DFT results

crystal	space group	system	theory	remark	surface energy [J/m²]
Ba2HfN4Zr (001)	P4/nmm	-	r²SCAN	-	0.6
AlMnPt2 (114)	I4/mmm	-	r²SCAN	-	1.8
KPtO3	Pn-3	(111) surface	r²SCAN	-	1.1
C16CaHf31N16 (10-11)	R3m	-	r²SCAN	-	1.6
KPt2Sn (001)	Pmmn	-	r²SCAN	-	0.2
BaIrSi3 (100)	I4mm	-	r²SCAN	-	0.9
La2O7SSc2Sr2 (001)	Cmmm	-	r²SCAN	-	0.6
Ca3GaO (110)	Pm-3m	-	r²SCAN	-	1.1
ZnAl6SiP8	P3m1	(0001) surface	r²SCAN	-	1.1
Cu2NS4 (101)	Pca21	-	r2SCAN+rVV10	perhaps lowered by a distortion	0.6
GeLi8O6 (10-12)	P63cm	-	r²SCAN	-	1.0
Ir2Sb2TeS	P21	(102) surface	r2SCAN+rVV10	-	0.9
Ta9Sn2C6	P-31m	(0001) surface	r²SCAN	-	1.2
S13Sc2Zr5 (101)	P-1	-	r2SCAN+rVV10	-	0.5
COS (01-12)	R3m	-	r2SCAN+rVV10	-	0.2
CaGa2O4 (100)	Fd-3m	-	r²SCAN	-	0.7
BeNiAl4O8	R-3m	(0001) surface	r2SCAN+U	may be polar	2.2
Ba4LaSbSe4	I4/m	(100) surface	r2SCAN+rVV10	-	0.6
O5SbTa (11-1)	P21/c	-	r²SCAN	-	1.2
KNaLa2V2O8	P4/nmm	(001) surface	r²SCAN	-	0.2
Cr4Fe2O15 (10-1)	P1	-	r2SCAN+U+rVV10	-	0.3
As7Be8MnNa7O32Si (110)	I-4	-	r²SCAN	may be polar	1.2
Zn2Be3Si5N10	I-4	(121) surface	r²SCAN	may be polar	3.0
AlAs4CuSn2 (102)	I-42m	-	r²SCAN	-	0.7
Ba2MgO9SrTa2 (01-12)	P-3m1	-	r²SCAN	may be polar	1.7
Ba2F7Y (10-1)	C2/c	-	r²SCAN	-	0.5
AlCoO3 (10-17)	R32	treated as non-magnetic	r²SCAN	may be polar	2.6
BSe	Cmc21	(011) surface	r2SCAN+D4	-	0.4
La2Pb3Sr3 (10-10)	P63/mcm	-	r²SCAN	-	0.7
CdGa4O7 (31-1)	C2/c	-	r²SCAN	-	1.1
Cd6Sb2Te4Zn (111)	C2	-	r2SCAN+rVV10	perhaps lowered by a distortion	0.5
Co11Mn2Pt7 (1-10)	P-1	-	r²SCAN	-	2.0